Calculated properties

- Al2O3 (amorphous, bare surface), C atom (bonded to 3 H and N; one of 2 alike) of intact adsorbed SiMe3(NMe2), coverage 0.90 per nm²: r²SCAN ΔSCF on r²SCAN+rVV10 geometries (remark: not checked against measurements; one small patch, and a learned potential made the glass; at best metastable, as a reacted form is lower) core-level C 1s binding-energy shift (relative to C bonded to 3 H and N in gaseous SiMe3(NMe2)) 0.61 eV, initial-state part of the C 1s shift (relative to C bonded to 3 H and N in gaseous SiMe3(NMe2)) 1.51 eV, final-state (screening) part of the C 1s shift (relative to C bonded to 3 H and N in gaseous SiMe3(NMe2)) -0.90 eV
- MgZnO2 in space group Pmc2₁ with 1.56% F substitution on the O sublattice, 6.6×10²⁰ cm⁻³, ordered alloy, periodic array of neutral dopants, site beside 2 Mg and 2 Zn, at the undoped r2SCAN lattice, site symmetry m, no spin-orbit coupling: LAK on r²SCAN geometries (remark: the same calculation in HSE06 missed its lab check; another form is close in energy, and other methods may prefer it) optical effective mass along a (undoped host with as many electrons in rigid bands) 0.432 m_e, optical effective mass along b (undoped host with as many electrons in rigid bands) 0.449 m_e, optical effective mass along c (undoped host with as many electrons in rigid bands) 0.442 m_e
- N2 O1 Si2 in Cmc21, Si-site Mn, charge 0, spin 3/2, about C1 symmetry, nucleus: Si with 1 O at 1.62 Å and 3 N at 1.72 to 1.73 Å, 3.13 Å from the atom with the most spin: PBEsol on HSE06 geometries net spin on the atom (in its Voronoi cell) 0.014 electrons
- a-CaMgSi2O6, reaction Si-O + HF → Si-F + H-O of one molecule with one Si-O bond, at one 1.67 Å bond picked as typical, with the attacked Si bonded to 4 O, and the leaving O to 2 Si and 1 Ca at angles of 88° and 111° to the bond, before the molecule comes: r²SCAN+rVV10 (remark: a learned potential made the glass) Bader charge of the attacked Si 3.21 e, Bader charge of the leaving O -1.66 e
- reaction 1/3 [CuCl]3(g) + 1/2 CH3CH(CH3)OH(g) → Cu(s) + 1/2 CH3C(CH3)O(g) + HCl(g): RPBE//rev-vdW-DF2 (remark: this method missed its lab check, putting depositions too far uphill) electronic reaction energy 0.29 eV, reaction free energy with each gas at 1 bar (200 °C) -0.24 eV, reaction free energy with each gas at 1 bar (300 °C) -0.33 eV, reaction free energy with each gas at 1 bar (400 °C) -0.42 eV
- reaction AlH3(N(CH3)3)* → AlH3* + N(CH3)3* on Al/Co-terminated CoAl(110) precovered with 3.3 PF3 per nm², 0.91 nm² cell: harmonic transition-state theory on r²SCAN+rVV10//rev-vdW-DF2 (remark: the same calculation in rev-vdW-DF2 missed its lab check on clean surfaces' barriers; no saddle, and the path may rise further; the slab's lower magnetic state isn't used; may be too fast, as any rise to the separated fragments isn't counted) log10 of the forward rate constant in s⁻¹ (200 °C) 2.7, log10 of the forward rate constant in s⁻¹ (300 °C) 4.8, log10 of the forward rate constant in s⁻¹ (400 °C) 6.3, log10 of the reaction probability per collision from the gas (300 °C, if the layer doesn't block it) 0.0
- bare (111)-oriented rhodium surface, surface Rh atom (bonded to 9 Rh, and to Ti of the adsorbate; level with the adsorbate-free surface's top heavy atom; one of 2 alike) beside the adsorbed product of the step TiCl3* → TiCl2* + Cl* (earlier: TiCl4 dissociates at its bond to Cl), coverage 1.01 per nm²: PBEsol ΔSCF on r²SCAN+rVV10 geometries (remark: its lab check passed, but had no case like this; the product may have lower forms) core-level Rh 3d5/2 binding energy (from the Fermi level, calibrated to one measured line) 307.00 eV, core-level Rh 3d5/2 binding-energy shift (relative to the substrate's own line) -0.22 eV
- IrCl(CO)3* → IrCl(CO)2* + CO* on Ir(111) precovered with 6.8 Cl atoms/nm², 1.03 nm² cell: RPBE//rev-vdW-DF2 (remark: the layer rearranges into a higher form than its reference, and a lower one may exist) energy of the transition state relative to the gas-phase reactant 1.15 eV, energy of the transition state less that on the clean surface, both relative to the gas 2.69 eV
- wurtzite AlN in P63mc, C on N's site next to C on N's site, charge +1, spin 1/2, about Cs symmetry, nucleus: Al with 2 N at 1.82 Å and 2 C at 1.87 to 1.97 Å, 1.87 Å from the atom with the most spin: HSE06 (remark: this charge is never the stable one; the isotropic part lacks core polarization) isotropic ²⁷Al hyperfine coupling a -13.1 MHz, axial ²⁷Al hyperfine coupling b (A∥ = a + 2b) -0.87 MHz
- Si(100)-(2×1), with one H on each dimer atom, surface Si atom (bonded to H and 2 Si, and to N of the adsorbate; 0.1 Å above the adsorbate-free surface's top heavy atom; one of 2 alike) beside reacted NO (inserted into a surface Si-Si bond), coverage 0.85 per nm²: r²SCAN ΔSCF on r²SCAN+rVV10 geometries (remark: its lab check passed, but had no case like this; other products may be lower) core-level Si 2p3/2 binding energy (from the vacuum level of the adsorbate-free surface, calibrated to one measured line) 104.70 eV, core-level Si 2p3/2 binding-energy shift (relative to the substrate's own line) 0.85 eV, initial-state part of the Si 2p3/2 shift (relative to the substrate's own line) 0.33 eV, final-state (screening) part of the Si 2p3/2 shift (relative to the substrate's own line) 0.52 eV
- monoclinic HfO2, pair made of Hf-site Sn and Hf-site W, charge +1, spin 1/2, about C1 symmetry, nucleus: O with 1 W at 1.97 Å and 2 Hf at 2.10 to 2.17 Å, 1.97 Å from the atom with the most spin: PBEsol on HSE06 geometries isotropic ¹⁷O hyperfine coupling a 1.60 MHz, axial ¹⁷O hyperfine coupling b (A∥ = a + 2b) -5.40 MHz, quadrupole coupling eQVzz/h of ¹⁷O -2.58 MHz, net spin on the atom (in its Voronoi cell) 0.041 electrons
- a-InGaZnO4 model prepared by cooling at 3 K/ps, Zn atom (neighbours O at 1.92, 1.93, 2.01 and 2.04 Å; nearest metal Ga at 2.83 Å), defect-free, quenched sample 6: HSE06 ΔSCF on r²SCAN geometries (remark: not checked against measurements; a learned potential made the glass) core-level Zn 2p binding-energy shift (relative to its element's mean in the defect-free film) -0.18 eV
- homogeneous gas reaction in which Sn(CH3)4 and SiH2Cl2 swap ligands to yield Sn(CH3)3Cl and SiH2ClCH3: transition-state theory with Eckart tunneling on ωB97M-V//ωB97X-D3(BJ) (remark: not checked against measurements; part of the path wasn't followed, so the barrier may be higher) log10 of the rate constant in cm³ molecule⁻¹ s⁻¹ (100 °C, high-pressure limit) -36.2, log10 of the rate constant in cm³ molecule⁻¹ s⁻¹ (200 °C, high-pressure limit) -31.7, log10 of the rate constant in cm³ molecule⁻¹ s⁻¹ (300 °C, high-pressure limit) -28.7, log10 of the rate constant in cm³ molecule⁻¹ s⁻¹ (400 °C, high-pressure limit) -26.6
- 6-layer WSe2 in AbA BcB CaC BcB AbA BcB stacking, sites lettered from the bottom, anions in capitals: HSE06 on r²SCAN+rVV10 geometries (remark: not checked against measurements) share of the conduction band minimum on layer 5 from the bottom 29 %, share of the conduction band minimum on layer 6 from the bottom 9 %
- gaseous Si(OMe)3(OCH2CF3), name: trimethoxy(2,2,2-trifluoroethoxy)silane: G0W0@ωB97X-D3(BJ)//ωB97X-D3(BJ) (remark: not checked against measurements) binding energy of occupied level 21 (counted from the highest, with levels of like energy grouped) 20.2 eV, binding energy of occupied level 22 (counted from the highest, with levels of like energy grouped) 22.4 eV, binding energy of occupied level 23 (counted from the highest, with levels of like energy grouped) 22.6 eV, binding energy of occupied level 24 (counted from the highest, with levels of like energy grouped) 23.1 eV, binding energy of occupied level 25 (counted from the highest, with levels of like energy grouped) 25.1 eV, binding energy of occupied level 26 (counted from the highest, with levels of like energy grouped) 31.4 eV
- TiN(100) surface without adsorbates, one impact of a neutral 5 eV O atom, incident along the normal, on a line that passes 1.08 Å from N at the top and 1.12 Å from Ti 0.2 Å below the top, slab at 0 K: PBEsol on r²SCAN geometries (remark: not checked against measurements; one trajectory, not a mean) lasting energy change (of the relaxed slab holding the O and whatever left it, at rest, over the untouched slab and the free projectile) -6.10 eV